Computed values

When a (100)-oriented surface of BeZnSn$_2$As$_4$ [I-4] (14.3 Å film) is calculated with r2SCAN meta-GGA, the EA is 3.89 eV.
When Ca4AgCuN2 [Amm2] is calculated with r2SCAN meta-GGA, the lattice constant a is 4.847 Å, the cell parameter along the b axis is 3.551 Å, the c lattice constant is 18.23 Å, the mass per unit volume is 3.806 g cm⁻³, the avg. NN distance r$_{NN}$ is 2.475 Å and the closest atom–atom distance is 2.383 Å.
We ran HSE06 hybrid DFT on a (100)-oriented surface of Mg$_2$LaPt$_2$ [I4/mmm] (4.1 Å film) (remark: doubtful) and found that its density of electronic states g(E) within roughly 0.2 eV on either side of the Fermi level is 0.429 states/eV per atom.
We ran DFT-LDA on a (010)-oriented surface of In$_3$SbS$_6$ [P2$_1$/m] (3.8 Å film) (remark: doubtful: it includes the strain energy of another functional's geometry) and found that its surface energy is 0.47 J/m^2.
We ran r2SCAN+SOC on Cd substituting for Au in Sr2AuGa4Ge3 [P-4m2] (1 in 4) (remark: doubtful: it includes the strain energy of another functional's geometry) and found that its energy of substitution is 0.86 eV.
When Cs$_2$GeBrCl$_4$I [I4mm] is calculated with HSE06 hybrid DFT, the electron effective mass is 0.57 m0.
We ran mBEEF on the $\mathrm{Cl_{O}}$ defect (next to 4 Mg and 2 Ni) in MgNiO$_2$ [Pmmm] (1 in 24) (remark: doubtful) and found that its total magnetic moment per cell is 0.000 Bohr magnetons and its maximum site-projected spin moment is 1.535 Bohr magnetons.
When a (110)-oriented surface of Ni$_4$Si [I4/m] (11.5 Å film) is calculated with HSE06 hybrid DFT, the vacuum work function is 4.45 eV.
When the $\mathrm{V_{Cr}}^{×}$ defect in Ti$_4$CrPd$_3$ [P4/mmm] (32-atom cell, from the pure elements) is calculated with r2SCAN meta-GGA, the E$_{form}$ is 1.28 eV.
When S substituting for O (3-fold site) in M-type LuTaO4 [C2/c] (1 in 16) is calculated with DFT-LDA (remark: doubtful: it includes the strain energy of another functional's geometry), the energy of substitution is 4.78 eV.
When a (110)-oriented surface of VRh$_4$Pt$_4$ [I4/mmm] (17.3 Å film) is calculated with DFT (PBEsol), the surface energy is 2.28 J/m^2.
When CoPt [I4$_1$/amd] is calculated with PBEsol+DMFT, the computed bandgap is 0.00 eV. In the lab, CoPt (phase not stated) shows a band gap of 0 eV (metallic, no gap).
When Bi$_2$SeSCl$_2$ [Pmc2$_1$] is calculated with r2SCAN+D4, the computed bandgap is 2.13 eV.
When Mn3FeCo4 [Pmm2] is calculated with MACE-MPA-0 (machine-learned potential), the K$_0$ is 170 GPa.
When a (100)-oriented surface of YPdAs [Pnma] (13.9 Å film) is calculated with r2SCAN+D3(BJ)-ATM, the surface energy is 1.67 J/m^2.
We ran DFT (PBEsol) on HfTiV$_{10}$ [C2/m] and found that its K$_0$ is 170 GPa.